[MS-B86bl] Cu4Ga2Zr3 (space group P-62m): average volume per atom = 15.9 A^3/atom